Simulation summary

## Ta₂TeSe₂ (space group P2₁/m)
r2SCAN+rVV10 results
D_calc: 9.98 g/cm³
signed distance to the hull of all other phases (positive above): -1 meV per atom
cohesive energy per atom: 5.65 eV per atom
electronic DOS g(E_F): 0.37 per eV per atom

## Fe₄Hf₄Ge₇ (space group I4/mmm)
r²SCAN results
D_calc: 10.43 g/cm³
signed distance to the hull of all other phases (positive above): 10 meV per atom
cohesive energy per atom: 5.19 eV per atom
electronic DOS g(E_F): 0.43 per eV per atom

## In₇Cu₈SbSe₈S₈ (space group P1), no spin
r2SCANh results
D_calc: 5.25 g/cm³

## calcium monoaluminate (space group P2₁/m)
r²SCAN results
D_calc: 3.64 g/cm³
signed distance to the hull of all other phases (positive above): -13 meV per atom
cohesive energy per atom: 6.27 eV per atom
lab value: CaAl2O4 (P21/c): density 2.98 g/cm³ (printed as relative density)

## rock-salt ScS (space group Fm-3m)
r²SCAN results
D_calc: 3.62 g/cm³
cohesive energy per atom: 5.58 eV per atom
electronic DOS g(E_F): 0.513 per eV per atom
lab value: density 3.59 g/cm³ (pycnometry)

## ordered HoGe₀.₅Si₀.₅ (space group Amm2)
r²SCAN results
D_calc: 8.26 g/cm³
signed distance to the hull of all other phases (positive above): 8 meV per atom
electronic DOS g(E_F): 0.43 per eV per atom

## lutetium tetraboride (space group P4/mbm)
r2SCAN+rVV10 results
D_calc: 7.47 g/cm³
signed distance to the hull of all other phases (positive above): -88 meV per atom
cohesive energy per atom: 6.57 eV per atom
electronic DOS g(E_F): 0.09 per eV per atom
lab value: density 7.52 g/cm³ (tetragonal)

## Mg3MoN4 (space group Pmn21)
r²SCAN results
D_calc: 3.65 g/cm³
signed distance to the hull of all other phases (positive above): -82 meV per atom
cohesive energy per atom: 4.74 eV per atom